DFT results

Q: What does DFT-r2SCAN give for β-Fe2PO5 [I41/amd] (at 5 GPa)?
A: The relative volume change is -2.644 %.

Q: What does DFT (LDA) give for Pb2NaRbCl6 [P4/mmm] (at 3 GPa)?
A: The relative volume change is -8.642 %.

Task: estimate the DFT-r2SCAN result for matlockite (PbFCl) [P4/nmm] (at 4 GPa).
Answer: relative volume change -5.865 %

Task: estimate the DFT-PBE result for HfO2 [P42/nmc] (at 10 GPa).
Answer: relative volume change -4.856 %